Calculated properties

With r²SCAN, we obtain for an O atom (bonded to 1 In and 3 Zn at 1.96 to 2.17 Å) in amorphous indium gallium zinc oxide with an atomic ratio of In:Ga:Zn = 5:1:6 (quenched, defect-free, sample ID 2) (remark: such values missed their lab check; a learned potential made the glass) a C_Q(¹⁷O) of -1.20 MHz and an EFG asymmetry parameter η of 0.36.
With r²SCAN, we obtain for an O atom (bonded to 2 In, 1 Ga and 1 Zn; 3.34 Å from the defect) at an O vacancy (charge 0; the missing O was bonded to 1 In, 1 Ga and 1 Zn; nearest metals Ga at 1.8 Å, In at 2.1 Å, Zn at 2.4 Å, Ga at 2.8 Å and Ga at 3.2 Å) in InGaZnO4 with an amorphous structure (remark: such values missed their lab check; a learned potential made the glass; it may ionize in a larger cell) a C_Q(¹⁷O) of -2.04 MHz and an EFG asymmetry parameter η of 0.66.